Compound & Space group & Theory & Remark & Result \\
\hline
SrSiO3(11-1) [C2/c]/TaVO5(100) [Pnma] stack & - & r²SCAN+rVV10 with HSE06 band edges & - & valence offset (film less substrate) 0.599 eV; conduction offset (film less substrate) 3.56 eV \\
AlAs/Hg0.0625Zn0.9375Se heterojunction grown on Hg0.0625Zn0.9375Se(110) & - & HSE06 + spin-orbit coupling & this method failed a lab check: barrier for electrons & electron barrier from the first layer into the second -0.327 eV \\
PbBrF(001) [P4/nmm]/Na2Se(111) [Fm-3m] stack & - & r²SCAN+rVV10 with HSE06 band edges & - & valence offset (film less substrate) -3.00 eV; conduction offset (film less substrate) -2.69 eV \\
Ti(0001)/Sr-terminated SrHfO3(101) & - & r²SCAN+rVV10 & - & spacing 2.40 Å \\
orthorhombic Mo3Ti (1 0 1) surface & Immm, #71 & r2SCAN & - & surface energy 3.20 J/m² \\
amorphous Sr0.8Hf0.2O1.2 on 4H-SiC & - & r²SCAN with hybrid band edges & a learned potential made the glass; this method failed a lab check: barrier for electrons & electron barrier -0.286 eV \\
MgIn2S4(100) [Fd-3m]/SrBi2Ta2O9(100) [Cmc2_1] stack & - & r²SCAN+rVV10 with HSE06 band edges & - & valence offset (film less substrate) 1.59 eV; conduction offset (film less substrate) 0.582 eV \\
AgGaSe2(101) [I-42d] on ZnSe(110) [F-43m] & - & r²SCAN+rVV10 & - & work of separation 0.562 J/m²; shortest distance across 2.45 Å; interface dipole -0.138 eV \\
Fm-3m Al(111) on P-31m CdAs2O6(10-12) & - & r²SCAN+rVV10 & - & shortest distance across 1.75 Å; interface dipole -0.843 eV \\
PbSnO3/Ba0.5Sr0.5HfO3 heterojunction grown on LaInO3(001) & - & a dielectric-dependent hybrid + spin-orbit coupling & this method failed a lab check: barrier for electrons & electron barrier from the first layer into the second 2.26 eV \\
NiSi(111) [Pnma] on Al2Ge2O7(100) [C2/c] & - & r²SCAN+rVV10 & this method failed a lab check: work of separation & work of separation 1.35 J/m² \\
TaN(100) [Fm-3m] on TiIr3(100) [Pm-3m] & - & r²SCAN+rVV10 & - & work of separation 4.35 J/m²; shortest distance across 2.43 Å; contact potential -1.93 eV \\
P4/nmm PbBrF(001) on R3m InSe(0001) & - & r²SCAN+rVV10 & - & work of separation 0.184 J/m²; shortest distance across 3.60 Å; interface dipole 0.00142 eV \\
RbIO3(11-20) [R3m]/CuInSe2(101) [I-42d] stack & - & r²SCAN+rVV10 with HSE06 band edges & - & valence offset (film less substrate) -2.36 eV; conduction offset (film less substrate) 0.482 eV \\
ErMg(110) [Pm-3m] on YAlO3(001) [Pnma] & - & r²SCAN+rVV10 & - & shortest distance across 2.14 Å; interface dipole 0.933 eV \\
NdAlO3(10-14) [R-3c] contacted by Nb(110) [Im-3m] & - & r²SCAN+rVV10 with HSE06 band edges & this method failed a lab check: a barrier's change between two metals on one substrate; 4f levels left out & electron barrier 1.40 eV; hole barrier 4.28 eV \\